First-principles data

With r2SCAN+rVV10, harmonic, we obtain for 1T-rhodium ditelluride (P3̄m1) a lowest phonon among the waves that double the cell (negative if imaginary) by r2SCAN of 32 cm⁻¹, a highest phonon at Γ without the LO shift by r2SCAN of 193 cm⁻¹, a lowest optical phonon at Γ (negative if imaginary) by r2SCAN of 118 cm⁻¹, a mean phonon frequency by r2SCAN of 128 cm⁻¹, a zero-point energy by r2SCAN of 23.8 meV per atom and a ratio of the lowest phonon gap's upper edge to its lower (1 if there is no gap) by r2SCAN of 1.07. Calculations on ordered OsTe₀.₇₅Se₁.₂₅ (Pm) with r2SCAN+rVV10, harmonic yield a lowest phonon among the waves that double the cell (negative if imaginary) by r2SCAN of 49 cm⁻¹, a highest phonon at Γ without the LO shift by r2SCAN of 278 cm⁻¹, a lowest optical phonon at Γ (negative if imaginary) by r2SCAN of 81 cm⁻¹, a mean phonon frequency by r2SCAN of 181 cm⁻¹, a zero-point energy by r2SCAN of 33.7 meV per atom and a ratio of the lowest phonon gap's upper edge to its lower (1 if there is no gap) by r2SCAN of 1. With r2SCAN+rVV10, harmonic, we obtain for Al₂GaSb₃ (Cc) a lowest phonon among the waves that double the cell (negative if imaginary) by r2SCAN of 42 cm⁻¹, a highest phonon at Γ without the LO shift by r2SCAN of 324 cm⁻¹, a lowest optical phonon at Γ (negative if imaginary) by r2SCAN of 48 cm⁻¹, a mean phonon frequency by r2SCAN of 182 cm⁻¹, a zero-point energy by r2SCAN of 33.9 meV per atom and a ratio of the lowest phonon gap's upper edge to its lower (1 if there is no gap) by r2SCAN of 1.27.